| Crystal | Symmetry | Theory | Computed E_gap [eV] |
|---|---|---|---|
| VF3 | P21/c | HSE06 hybrid DFT | 2.88 |
| monoclinic Sc6GeTe5 | C2/m | HSE06 hybrid DFT | 0.00 |
| monoclinic Pd5Sb2Te2 | C2/m | HSE06 hybrid DFT | 0.00 |
| orthorhombic Mg14TiVO16 (magnesium titanium vanadium oxide) | Pmmm | HSE06 hybrid DFT | 1.77 |
| rhombohedral TlPaCl6 (thallium protactinium chloride) | R-3 | r2SCAN+rVV10 | 2.48 |
| cubic PdBiAs (palladium bismuth arsenide) | P2_13 | HSE06 hybrid DFT | 0.00 |
| triclinic C26H20N6 | P-1 | r2SCAN+rVV10 | 1.10 |
| Cs3Rb3MgCl8 | R-3m | r2SCAN+rVV10 | 4.85 |
| triclinic C20H13N3OS | P-1 | HSE06 hybrid DFT | 2.28 |
| KNa2Zn2F7 | I4/mmm | r2SCAN meta-GGA | 4.73 |
| trigonal KAgHfCl6 (potassium silver hafnium chloride) | P-31c | HSE06 hybrid DFT | 4.45 |
| ScHf4C3N2 | R-3m | r2SCAN meta-GGA | 0.00 |
| monoclinic YAg3Sc2Se6 (yttrium silver scandium selenide) | C2/m | HSE06 hybrid DFT | 2.07 |
| Y5RuZn4 | P4/mmm | r2SCAN meta-GGA | 0.00 |
| monoclinic Na3BiSiO4(CO3) | P2_1/m | HSE06 hybrid DFT | 4.49 |
| CsCrPuCl6 | C2 | HSE06 hybrid DFT | 3.00 |